According to r2SCAN, Y2IrO6 (P42/mnm) has a maximum spin moment within an atomic sphere of 1.15 Bohr magnetons and an energy of the most stable non-altermagnetic spin configuration with respect to the most stable altermagnetic one of -40 meV per magnetic atom.
According to r2SCAN, K2NaNbOF5 (I4mm) has a maximum spin moment within an atomic sphere of 0.38 Bohr magnetons.
According to r2SCAN, V2CrAl (No. 123) has a maximum spin moment within an atomic sphere of 1.54 Bohr magnetons.
According to r2SCAN, AgCrZrS4 (No. 74) has a maximum spin moment within an atomic sphere of 2.78 Bohr magnetons and an energy of the most stable non-altermagnetic spin configuration with respect to the most stable altermagnetic one of -30 meV per magnetic atom.
At the r2SCAN+U level, beta-lithium vanadium oxyphosphate shows a maximum spin moment within an atomic sphere of 0.73 Bohr magnetons and an energy of the most stable non-altermagnetic spin configuration with respect to the most stable altermagnetic one of -3.5 meV per magnetic atom.
According to r2SCAN, La2Fe3CoSi4 (P-4m2) has a maximum spin moment within an atomic sphere of 2.45 Bohr magnetons.
According to r2SCAN, Co2RhSi2 (No. 127) has a maximum spin moment within an atomic sphere of 0.57 Bohr magnetons, an average spin splitting within 1 eV below the valence band maximum of 0.067 eV, an average spin splitting within 1 eV above the conduction band minimum of 0.094 eV and an energy of the most stable non-altermagnetic spin configuration with respect to the most stable altermagnetic one of 1.0 meV per magnetic atom.
According to r2SCAN, NaFeN (No. 14) has a maximum spin moment within an atomic sphere of 2.67 Bohr magnetons and an energy of the most stable non-altermagnetic spin configuration with respect to the most stable altermagnetic one of -297 meV per magnetic atom.
According to r2SCAN, SrCaLa2 (P4mm) has a maximum spin moment within an atomic sphere of 0.06 Bohr magnetons.
At the r2SCAN level, LaMnZn11 (C2/m) shows a maximum spin moment within an atomic sphere of 3.67 Bohr magnetons.
According to r2SCAN, Sc2CoCuIn4 (No. 38) has a maximum spin moment within an atomic sphere of 0.81 Bohr magnetons.
According to r2SCAN, La3CoSi3 (No. 2) has a maximum spin moment within an atomic sphere of 1.08 Bohr magnetons.